Computed values

| Formula | Symmetry | Functional | Remark | Alloy formation enthalpy from the Pm-3m parent compounds CsCdCl3 and CsCdBr3 [meV/atom] |
|---|---|---|---|---|
| CsCdBrCl2 | P4/mmm | r2SCAN meta-GGA | doubtful: the cell and its end members may not have kept one structure | 6.071 |